Computed values

a-Si₃N₄ surface model with 4.3 NH₂ sites and 4.3 NH sites per nm², etch step (*N)2(*NH)SiF + HCl(g) → (*N)2SiClF···*NH2 (HCl adding across the Si-N back bond (to *NH)), initial d(Si–F) = 1.61 Å and d(Si–N) = 1.70, 1.78, 1.82 Å at the reacting Si, cell area 1.16 nm²; RPBE//r2SCAN+rVV10 (remark: not checked against measurements; its edge-sharing tetrahedra may be unusually reactive; one patch of a glass that a learned potential made; one site of one small amorphous model; other bonds change too; the surface is metastable, as it has a lower form); reaction energy ΔE_r (product relative to isolated reactants): -1.98 eV
fluorite calcium fluoride, substitutional oxygen impurity at the fluorine site neighboring a substitutional oxygen impurity at the fluorine site, ground-state configuration in each charge state; DFT-r2SCAN (remark: not checked against measurements); transition level ε(2+/+) measured from the VBM: 1.25 eV; pressure coefficient of the energy separation from the VBM up to the (+2/+1) level: -45 meV/GPa; pressure coefficient of E_C − ε(+2/+1): 113 meV/GPa
aqueous [TeO(H2PO4)2(OH)3]⁻, octahedral, singlet, ligand bound by 2 phosphoryl O, protonated at phosphoryl O ×4; ligand, in any protonation state: phosphate; ωB97M-V/SMD//B3LYP-D4 with no outer waters; minimum Wiberg bond index between Te and the ligand's phosphoryl O: 0.42; greatest Te–phosphoryl O bond order (Wiberg) to the ligand: 0.45; Te–oxo Wiberg bond index: 0.82; lowest Te–OH Wiberg bond index: 0.62; largest Te–O(hydroxo) Wiberg bond index: 0.66
one Zn_Si substitutional defect at 5.1 Å depth under the C49-TiSi₂(021) surface with Si termination, a shortest, c intermediate, b longest axis; rev-vdW-DF2 (remark: the real surface would probably be partly covered by its own adatoms); perpendicular height of zinc measured from the outermost atoms of the clean surface: -5.11 Å; off-site displacement of Zn: 0.03 Å; Zn–Si NN distance: 2.51 Å; Zn–Ti NN distance: 2.71 Å; partial charge on Zn from Bader analysis: -0.19 e; maximum relaxation distance of any host atom: 0.09 Å